Simulation summary

clean TiN(100) vs. amorphous Si₃N₄ (4.3 NH₂/nm², 4.3 NH/nm²), initial uptake of bis(ethylcyclopentadienyl)ruthenium after the inhibitor acetylacetone (enol) (100 Pa; a full layer wherever it stays), precursor pressure of 10 Pa | transition-state theory on optB88-vdW//r2SCAN+rVV10 (no better than guessing on published processes) (remark: r2SCAN+rVV10 missed its lab check on sticking probabilities; first steps on ideal surfaces, not a film's selectivity; one patch of a glass that a learned potential made; the slab has a lower form; this approach missed its lab check on selectivity; uptake on Si3N4 is rough; uptake on TiN(100) is rough) | log10 of the uptake rate on TiN(100) over that on Si3N4 (150 °C): -18.7 | log10 of the uptake rate on TiN(100) over that on Si3N4 (250 °C): -15.1 | log10 of the uptake rate on TiN(100) over that on Si3N4 (350 °C): -12.6